Compound	Symmetry	Case	Theory	Remark	Work function [eV]
V3Cr	P4/mmm	(110) surface, 6.2 Å film	DFT (PBEsol)	-	4.91
cubic TaFe	Pm-3m, no. 221	(110) slab, 10.7-Å-thick slab	HSE06 hybrid DFT	doubtful	4.43
trigonal Y3AsS2	P-3m1, no. 164	(10-10) slab, 13.6-Å-thick slab	r2SCAN meta-GGA	-	3.38
NbSeTe	R3m	sheet, 1 layer	MS-B86bl	doubtful	5.22
V4WRu	-	(110)-oriented film, approx. thickness 8 Å, Os instead of the outermost Ru	DFT (PBEsol)	-	4.84
LiCeCu2P2	-	(11-20) film, about 8 Å thick	BEEF-vdW	-	3.63
trigonal Ta4W2Mo3	P-3m1, no. 164	(10-10) slab, 7.8-Å-thick slab	DFT (PBEsol)	-	4.12
monoclinic TaAu5	C2/m, no. 12	(100) slab, 11.9-Å-thick slab	HSE06 hybrid DFT	-	4.40
orthorhombic SrNi2Ga2	Fddd, no. 70	(010) slab, 7.8-Å-thick slab	DFT (PBEsol)	-	3.58
cubic TiMnIrSn	F-43m, no. 216	(110) slab, 8.7-Å-thick slab	r2SCAN meta-GGA	doubtful	4.29
tetragonal V7Rh	I4/mmm, no. 139	(100) slab, 8.4-Å-thick slab	r2SCAN meta-GGA	-	4.71
BaPdSn3	-	(100)-oriented film, approx. thickness 10 Å, Au instead of the outermost Pd	HISS+SOC	-	3.83